Relaxed structures from a DFT study of these cases:
- interstitial N in Au (Fm-3m)
- a neutral Au vacancy in Au (Fm-3m)
- N trapped at a vacancy in Au (Fm-3m)
- N migration by the interstitial mechanism in Au (Fm-3m)

They can include metastable forms, forms that only their symmetry keeps from distorting, and reference structures, such as a clean host or a free molecule. Many lattices were held, and may come from another functional. Learned potentials proposed many of the starting structures, and made any amorphous part.

A supercell (108 Au and 1 N atoms), relaxed in r2SCAN:
109
Lattice="0 -12.3806 0 -12.3806 0 0 0 0 -12.3806" pbc="T T T"
Au -12.372 -12.373 -12.371
Au -6.199 -6.2 -12.371
Au -8.088 -10.483 -10.478
Au -10.483 -8.096 -10.48
Au -4.122 -10.325 -10.323
Au -0.025 -10.321 -10.317
Au -6.168 -8.254 -10.316
Au -2.07 -8.248 -10.322
Au -8.254 -6.167 -10.32
Au -4.122 -6.184 -10.319
Au -0.065 -6.128 -10.334
Au -10.325 -4.122 -10.324
Au -6.183 -4.123 -10.319
Au -2.08 -4.112 -10.324
Au -8.247 -2.07 -10.324
Au -4.11 -2.082 -10.324
Au -0.008 -2.069 -10.32
Au -6.123 -0.068 -10.335
Au -10.319 -0.024 -10.318
Au -2.069 -0.009 -10.319
N -9.284 -9.287 -9.282
Au -10.321 -6.167 -8.253
Au -2.068 -6.184 -8.25
Au -0.009 -4.123 -8.251
Au -6.182 -2.07 -8.25
Au -4.122 -0.01 -8.25
Au -6.167 -10.319 -8.25
Au -2.07 -10.326 -8.245
Au -0.023 -8.253 -8.249
Au -4.122 -8.247 -8.245
Au -6.124 -6.123 -8.234
Au -8.247 -4.121 -8.246
Au -4.109 -4.111 -8.247
Au -10.326 -2.07 -8.245
Au -2.08 -2.082 -8.247
Au -0.067 -0.068 -8.234
Au -8.252 -0.026 -8.249
Au -10.482 -10.483 -8.088
Au -8.092 -8.082 -8.088
Au -6.199 -12.373 -6.198
Au -8.252 -10.319 -6.167
Au -4.123 -10.321 -6.181
Au -10.319 -8.254 -6.165
Au -2.069 -8.252 -6.181
Au -12.372 -6.2 -6.198
Au -4.104 -6.175 -6.173
Au -10.321 -4.123 -6.181
Au -6.174 -4.104 -6.172
Au -2.061 -4.132 -6.182
Au -8.252 -2.07 -6.181
Au -4.131 -2.062 -6.182
Au -0.018 -2.088 -6.173
Au -2.088 -0.018 -6.172
Au -0.065 -10.337 -6.124
Au -6.127 -8.237 -6.125
Au -8.236 -6.123 -6.122
Au -10.337 -0.066 -6.123
Au -10.325 -10.326 -4.12
Au -6.183 -10.321 -4.122
Au -2.081 -10.325 -4.109
Au -0.008 -8.253 -4.121
Au -8.247 -8.247 -4.121
Au -4.111 -8.249 -4.109
Au -10.321 -6.183 -4.121
Au -6.174 -6.175 -4.102
Au -2.061 -6.185 -4.129
Au -8.248 -4.111 -4.108
Au -4.122 -4.123 -4.12
Au -0.008 -4.132 -4.13
Au -10.325 -2.081 -4.109
Au -6.184 -2.062 -4.129
Au -2.07 -2.071 -4.12
Au -8.252 -0.009 -4.121
Au -4.131 -0.009 -4.129
Au -0.018 -0.018 -4.102
Au -8.247 -10.325 -2.068
Au -4.111 -10.325 -2.079
Au -0.008 -10.321 -2.067
Au -6.183 -8.253 -2.066
Au -10.324 -8.248 -2.068
Au -2.08 -8.249 -2.079
Au -8.252 -6.184 -2.067
Au -4.131 -6.185 -2.058
Au -0.017 -6.176 -2.086
Au -10.325 -4.112 -2.078
Au -6.184 -4.132 -2.058
Au -2.07 -4.123 -2.068
Au -8.249 -2.081 -2.079
Au -4.122 -2.071 -2.068
Au -0.008 -2.061 -2.058
Au -10.32 -0.009 -2.067
Au -6.175 -0.018 -2.086
Au -2.061 -0.009 -2.059
Au -6.126 -10.337 -0.063
Au -0.066 -8.238 -0.065
Au -10.336 -6.129 -0.063
Au -8.236 -0.066 -0.064
Au -10.319 -10.32 -0.022
Au -2.069 -10.321 -0.007
Au -8.253 -8.253 -0.021
Au -4.123 -8.253 -0.006
Au -2.087 -6.176 -0.016
Au -8.253 -4.123 -0.007
Au -4.131 -4.133 -0.007
Au -0.017 -4.106 -0.016
Au -10.321 -2.069 -0.007
Au -6.175 -2.088 -0.016
Au -2.061 -2.062 -0.007
Au -4.104 -0.018 -0.016

A supercell (107 Au and 1 N atoms), relaxed in r2SCAN:
108
Lattice="0 -12.3806 0 -12.3806 0 0 0 0 -12.3806" pbc="T T T"
Au -8.226 -12.362 -12.363
Au -4.114 -12.376 -12.373
Au -10.333 -10.314 -12.373
Au -6.176 -10.306 -12.375
Au -0.002 -8.268 -12.378
Au -10.317 -6.194 -12.371
Au -6.193 -6.187 -12.374
Au -2.074 -6.206 -12.377
Au -0.018 -4.155 -12.363
Au -8.253 -4.127 -12.359
Au -6.185 -2.064 -12.37
Au -2.068 -2.046 -12.367
Au -10.275 -2.103 -12.27
Au -12.364 -10.376 -10.376
Au -2.003 -0.015 -10.374
Au -10.334 -12.375 -10.309
Au -6.176 -12.376 -10.305
Au -8.254 -10.322 -10.32
Au -4.093 -10.331 -10.331
Au -10.319 -8.266 -10.313
Au -6.178 -8.262 -10.314
Au -2.048 -8.287 -10.331
Au -8.243 -6.203 -10.306
Au -4.119 -6.204 -10.314
Au -0.004 -6.205 -10.306
Au -10.315 -4.155 -10.282
Au -6.176 -4.139 -10.306
Au -2.061 -4.129 -10.32
Au -8.223 -2.067 -10.281
Au -4.114 -2.063 -10.313
Au -0.007 -2.051 -10.31
Au -0.004 -12.378 -8.267
Au -10.319 -10.314 -8.267
Au -6.178 -10.314 -8.262
Au -2.049 -10.332 -8.286
Au -8.246 -8.257 -8.257
Au -4.118 -8.263 -8.263
Au 0.001 -8.253 -8.253
Au -6.186 -6.196 -8.251
Au -2.066 -6.204 -8.261
Au -4.124 -4.136 -8.255
Au -2.067 -2.063 -8.266
Au -4.127 -0.001 -8.253
Au -10.314 -6.203 -8.245
Au -8.248 -4.134 -8.235
Au 0 -4.142 -8.242
Au -10.312 -2.07 -8.249
Au -6.177 -2.068 -8.245
Au -8.239 0 -8.243
Au -10.316 -12.371 -6.195
Au -6.192 -12.374 -6.187
Au -2.074 -12.377 -6.205
Au -8.242 -10.306 -6.204
Au -4.119 -10.314 -6.202
Au -0.005 -10.307 -6.205
Au -6.185 -8.251 -6.195
Au -2.067 -8.262 -6.202
Au -10.314 -8.245 -6.203
Au -8.252 -6.185 -6.184
Au -4.13 -6.196 -6.195
Au -0.008 -6.187 -6.185
Au -10.323 -4.128 -6.179
Au -6.196 -4.13 -6.184
Au -2.074 -4.139 -6.202
Au -8.252 -2.06 -6.181
Au -4.135 -2.068 -6.202
Au -0.01 -2.065 -6.194
Au -0.018 -12.362 -4.155
Au -10.314 -10.28 -4.159
Au -2.098 -2.065 -4.154
Au -8.248 -12.359 -4.131
Au -6.176 -10.306 -4.138
Au -2.059 -10.322 -4.126
Au -4.125 -8.257 -4.134
Au -8.248 -8.237 -4.132
Au -0.001 -8.245 -4.14
Au -10.323 -6.181 -4.126
Au -6.196 -6.186 -4.128
Au -2.074 -6.205 -4.137
Au -8.27 -4.111 -4.109
Au -4.144 -4.133 -4.132
Au -0.022 -4.125 -4.124
Au -6.198 -2.06 -4.127
Au -10.334 -2.047 -4.12
Au -4.136 0 -4.14
Au -6.184 -12.371 -2.063
Au -10.267 -12.271 -2.115
Au -8.222 -10.28 -2.066
Au -4.113 -10.314 -2.062
Au -10.312 -8.252 -2.068
Au -2.066 -8.268 -2.062
Au -6.178 -8.245 -2.067
Au -8.254 -6.181 -2.058
Au -4.135 -6.203 -2.067
Au -0.01 -6.194 -2.064
Au -2.098 -4.155 -2.065
Au -6.199 -4.128 -2.058
Au -4.129 -2.069 -2.067
Au -0.11 -2.099 -2.102
Au -2.069 -12.371 -2.044
Au -0.006 -10.316 -2.046
Au -10.335 -4.117 -2.045
Au -8.259 -2.048 -2.047
N -11.596 -0.768 -0.777
Au -2.003 -10.375 -0.014
Au -4.127 -8.254 -0.001
Au -8.239 -8.243 0.001
Au -4.136 -4.141 0.001

A supercell (107 Au and 1 N atoms), relaxed in r2SCAN:
108
Lattice="0 -12.3806 0 -12.3806 0 0 0 0 -12.3806" pbc="T T T"
Au -6.187 -10.311 -12.378
Au -2.136 -10.255 -12.359
Au -4.144 -8.232 -12.373
Au -0.011 -8.246 -12.373
Au -10.303 -6.199 -12.376
Au -6.179 -6.204 -12.375
Au -8.19 -4.179 -12.364
Au -4.085 -4.088 -12.379
Au -6.157 -2.066 -12.379
Au -4.077 -0.038 -12.376
Au -0.223 -12.254 -12.215
Au -10.175 -2.226 -12.218
Au -2.042 -4.066 -10.38
Au -4.083 -2.065 -10.358
Au -2.135 -12.378 -10.262
Au -8.262 -10.333 -10.329
Au -4.152 -10.311 -10.308
Au -0.026 -10.266 -10.262
Au -10.319 -8.251 -10.313
Au -6.19 -8.254 -10.314
Au -2.083 -8.225 -10.305
Au -8.237 -6.211 -10.304
Au -4.113 -6.164 -10.322
Au -0.008 -6.179 -10.319
Au -10.305 -4.188 -10.256
Au -6.154 -4.133 -10.312
Au -8.188 -2.08 -10.265
Au -0.027 -2.059 -10.322
Au -10.33 -0.003 -10.301
Au -6.168 -0.006 -10.32
Au -0.011 -12.375 -8.253
Au -10.315 -10.312 -8.252
Au -6.195 -10.314 -8.261
Au -8.245 -8.259 -8.261
Au -4.135 -8.246 -8.256
Au -6.182 -6.191 -8.255
Au -2.072 -6.189 -8.257
Au -4.113 -4.124 -8.281
Au -0.009 -4.126 -8.268
Au -2.07 -2.066 -8.269
Au -8.244 0 -8.255
Au -2.081 -10.293 -8.226
Au -0.005 -8.235 -8.245
Au -10.311 -6.205 -8.24
Au -8.237 -4.142 -8.235
Au -10.303 -2.069 -8.246
Au -6.177 -2.07 -8.242
Au -4.145 -0.002 -8.245
Au -10.311 -12.375 -6.194
Au -6.175 -12.378 -6.201
Au -8.237 -10.306 -6.212
Au -4.127 -10.315 -6.187
Au 0 -10.312 -6.197
Au -2.069 -8.256 -6.189
Au -10.309 -8.24 -6.206
Au -6.183 -8.249 -6.197
Au -8.245 -6.185 -6.187
Au -4.135 -6.19 -6.199
Au -0.005 -6.2 -6.211
Au -10.32 -4.133 -6.195
Au -6.191 -4.132 -6.192
Au -2.083 -4.14 -6.22
Au -8.247 -2.065 -6.192
Au -4.144 -2.072 -6.215
Au -0.013 -2.073 -6.199
Au -2.076 -0.003 -6.196
Au -8.193 -12.367 -4.177
Au -10.303 -10.259 -4.186
Au -2.082 -6.22 -4.152
Au -0.026 -4.183 -4.177
Au -2.138 -2.088 -4.19
Au -6.167 -10.307 -4.138
Au -2.055 -10.323 -4.122
Au -4.127 -8.259 -4.131
Au -8.237 -8.233 -4.138
Au 0 -8.248 -4.134
Au -10.315 -6.193 -4.134
Au -6.194 -6.185 -4.131
Au -8.262 -4.117 -4.113
Au -4.153 -4.138 -4.135
Au -10.321 -2.067 -4.147
Au -6.187 -2.068 -4.135
Au -4.127 -0.006 -4.122
Au -0.012 -0.006 -4.144
Au -10.179 -12.234 -2.218
Au -0.228 -2.231 -2.186
Au -8.195 -10.27 -2.078
Au -4.127 -10.323 -2.058
Au -0.012 -10.302 -2.06
Au -10.311 -8.251 -2.071
Au -6.175 -8.246 -2.067
Au -2.075 -8.249 -2.062
Au -8.244 -6.19 -2.064
Au -4.146 -6.202 -2.062
Au -0.011 -6.192 -2.071
Au -2.139 -4.186 -2.068
Au -10.33 -4.144 -2.061
Au -6.168 -4.125 -2.058
Au -8.235 -2.067 -2.057
Au -6.168 -0.004 -2.061
Au -4.077 -2.069 -2.027
Au -2.088 -0.024 -2.041
N -11.405 -1.044 -1.02
Au -10.32 -10.3 -0.001
Au -8.248 -8.254 0
Au -2.07 -6.177 0.001
Au -0.025 -4.127 -0.006
Au -8.236 -0.008 0.001
